Calculated properties

According to a mean-field microkinetic model on optB88-vdW//rev-vdW-DF2 (worse than guessing on published processes), thermal ALD of Ir on Ir(100) from Ir(hfac)(CO)2, then HCOOH (doses: 10 Pa for 2 s then 100 Pa for 10 s, with 5 s purges, hfac: hexafluoroacetylacetonate) (remark: this model missed its lab check; the model has no sink for the precursor's carbon, so any that stays limits growth; no growth of Ir, with solid C favoured; that may be false, as this functional puts deposition too far uphill) has a net Ir growth per cycle (100 °C) of 0.00 atoms/nm², a net Ir growth per cycle (200 °C) of 0.00 atoms/nm² and a net Ir growth per cycle (300 °C) of 0.00 atoms/nm².